First-principles data

r2SCAN+rVV10 predicts that Ca3PtSn3Bi2 (P-62m) has an interband ε2 (0.5 eV) of 54, an interband ε2 (0.75 eV) of 33, an interband ε2 (1 eV) of 26, an interband ε2 (1.25 eV) of 17, an interband ε2 (1.5 eV) of 13 and an interband ε2 (2 eV) of 18. r²SCAN gives La3Rh2 (P-3m1, no. 164) an interband ε2 (3 eV) of 16 and an interband ε2 (5 eV) of 7.1. r²SCAN gives Pt5As2 (C2/c) an interband ε2 (3 eV) of 15 and an interband ε2 (5 eV) of 9.3. r²SCAN predicts that CuNb3Se6 (P63/mcm) has an interband ε2 (0.5 eV) of 9.5, an interband ε2 (0.75 eV) of 4.0, an interband ε2 (1 eV) of 2.3, an interband ε2 (1.25 eV) of 2.3, an interband ε2 (1.5 eV) of 2.1 and an interband ε2 (2 eV) of 7.1. r2SCAN+rVV10 predicts that Y6C2Bi3 (I4/mmm) has an interband ε2 (0.5 eV) of 17, an interband ε2 (0.75 eV) of 15, an interband ε2 (1 eV) of 9.5, an interband ε2 (1.25 eV) of 7.8, an interband ε2 (1.5 eV) of 8.0 and an interband ε2 (2 eV) of 9.2. r²SCAN gives ScCoGa4 (Cmcm) an interband ε2 (3 eV) of 19 and an interband ε2 (5 eV) of 11. r²SCAN predicts that YZrZn10 (Pmmm, no. 47) has an interband ε2 (0.5 eV) of 63, an interband ε2 (0.75 eV) of 31, an interband ε2 (1 eV) of 26, an interband ε2 (1.25 eV) of 25, an interband ε2 (1.5 eV) of 23 and an interband ε2 (2 eV) of 21. r²SCAN predicts that TiPd3In2 (Cmmm) has an interband ε2 (3 eV) of 14 and an interband ε2 (5 eV) of 9.2. r²SCAN gives Ca3Ag2Sn (P-3m1, no. 164) an interband ε2 (0.5 eV) of 51, an interband ε2 (0.75 eV) of 48, an interband ε2 (1 eV) of 53, an interband ε2 (1.25 eV) of 29, an interband ε2 (1.5 eV) of 16 and an interband ε2 (2 eV) of 9.5. r²SCAN gives Hg (R-3m, no. 166) an interband ε2 (3 eV) of 18 and an interband ε2 (5 eV) of 1.9. r²SCAN predicts that Sc3Hf5N8 (R-3m) has an interband ε2 (0.5 eV) of 28, an interband ε2 (0.75 eV) of 6.5, an interband ε2 (1 eV) of 2.5, an interband ε2 (1.25 eV) of 1.3, an interband ε2 (1.5 eV) of 0.70 and an interband ε2 (2 eV) of 0.31. r²SCAN gives MoRu2 (C2/m) an interband ε2 (3 eV) of 35 and an interband ε2 (5 eV) of 12. r2SCAN+rVV10 gives La3Pd3Te4 (I-43d, no. 220) an interband ε2 (3 eV) of 12 and an interband ε2 (5 eV) of 11. r²SCAN gives Hf3Ni2Cu (Cmmm, no. 65) an interband ε2 (3 eV) of 8.9 and an interband ε2 (5 eV) of 12. r²SCAN gives ordered LaMg0.5Zn0.5 (P4/mmm, no. 123) an interband ε2 (3 eV) of 7.6 and an interband ε2 (5 eV) of 5.3. r²SCAN predicts that LaYAg (I4mm, no. 107) has an interband ε2 (0.5 eV) of 29, an interband ε2 (0.75 eV) of 32, an interband ε2 (1 eV) of 33, an interband ε2 (1.25 eV) of 26, an interband ε2 (1.5 eV) of 24 and an interband ε2 (2 eV) of 18. r²SCAN predicts that Ca3Rh7B2 (R-3m) has an interband ε2 (0.5 eV) of 109, an interband ε2 (0.75 eV) of 86, an interband ε2 (1 eV) of 45, an interband ε2 (1.25 eV) of 39, an interband ε2 (1.5 eV) of 28 and an interband ε2 (2 eV) of 16. r²SCAN gives Y5ScSe6 (C2/m, no. 12) an interband ε2 (3 eV) of 1.2 and an interband ε2 (5 eV) of 6.3. r²SCAN gives Fe6AlSi (P4/mmm, no. 123) an interband ε2 (3 eV) of 14 and an interband ε2 (5 eV) of 7.1. r²SCAN gives Hf2ZrIr3 (Cmmm, no. 65) an interband ε2 (0.5 eV) of 59, an interband ε2 (0.75 eV) of 46, an interband ε2 (1 eV) of 34, an interband ε2 (1.25 eV) of 23, an interband ε2 (1.5 eV) of 20 and an interband ε2 (2 eV) of 15. r²SCAN predicts that SrZn2Al (Cmcm) has an interband ε2 (0.5 eV) of 45, an interband ε2 (0.75 eV) of 29, an interband ε2 (1 eV) of 22, an interband ε2 (1.25 eV) of 21, an interband ε2 (1.5 eV) of 25 and an interband ε2 (2 eV) of 18. r²SCAN gives WCrSi2 (P4mm, no. 99) an interband ε2 (0.5 eV) of 56, an interband ε2 (0.75 eV) of 33, an interband ε2 (1 eV) of 29, an interband ε2 (1.25 eV) of 31, an interband ε2 (1.5 eV) of 27 and an interband ε2 (2 eV) of 27. r²SCAN predicts that PdCuAg (Cmcm, no. 63) has an interband ε2 (3 eV) of 9.8 and an interband ε2 (5 eV) of 4.7. r²SCAN gives HgNi2S3 (P-3m1, no. 164) an interband ε2 (3 eV) of 10 and an interband ε2 (5 eV) of 6.9.